{"formula": "a-SiO2 with a free-OH surface coverage of 1.4 groups/nm²", "case": "etch step (*O)3SiF + HF(g) → (*O)2SiF2 + *OH (HF breaking the Si-O back bond, with a neighbouring group of the surface as the proton's relay), at the Si atom initially bonded to one F (1.58 Å) and three O (1.63, 1.63, 1.65 Å), 1.63 Å bond cleaved, 1.45 nm² surface cell", "xc": "rev-vdW-DF2//r2SCAN+rVV10", "remark": "not checked against measurements; one patch of a glass that a learned potential made; one site of one small amorphous model; the surface is metastable, as it has a lower form", "adsorption energy E_ads before reaction (negative = exothermic) [eV]": -0.58, "reaction energy from separated reactants to product at the most favorable site found [eV]": -1.83}
{"formula": "otherwise H-covered Ge(110)", "case": "reaction Si(SiH3)4(g) → Si(SiH3)3* + SiH3* (dissociative adsorption) at two bonded surface atoms (bare Ge and bare Ge), 1.36 nm² cell", "xc": "rev-vdW-DF2//r2SCAN+rVV10", "remark": "not checked against measurements", "E_ads before reaction (negative = bound) [eV]": -0.51, "reaction energy ΔE, separated reactants → product [eV]": -1.42}
{"formula": "H-terminated Si(100)-(2×1) (one H per dimer atom)", "case": "etch step (*Si)2(*SiH)SiBr + Br2(g) → (*Si)(*SiH)SiBr2 + *SiBr (Br2 breaking the Si-Si back bond), cell area 1.18 nm²", "xc": "HSE06-D3(BJ)//r2SCAN+rVV10", "remark": "not checked against measurements", "adsorption energy E_ads before reaction (negative = exothermic) [eV]": -0.44, "ΔE (separated reactants → product) [eV]": -0.92}
{"formula": "β-Si3N4(0001) bearing 6.0 NH2 groups and 6.0 NH groups per nm²", "case": "reaction N-Si(SiCl3)Cl2* + N2H4 → N-Si(SiCl3)Cl(NHNH2)* + HCl (co-reactant's ligand exchange; following N-H* + Si2Cl6 → N-Si(SiCl3)Cl2* + HCl; the grafted Si is bonded to one NH of the surface; SiCl3 = trichlorosilyl), 1.50 nm² supercell", "xc": "rev-vdW-DF2//r2SCAN+rVV10", "remark": "not checked against measurements", "E_ads before reaction (negative = bound) [eV]": -0.72, "E(separated products) − E(separated reactants) [eV]": 0.36, "energy change from the separated reactants to the separated products, at the energetically preferred site found [eV]": 0.15, "pre-desorption reaction energy, from separated reactants to adsorbed products [eV]": -0.62, "ΔE_des of the gaseous product [eV]": 0.98}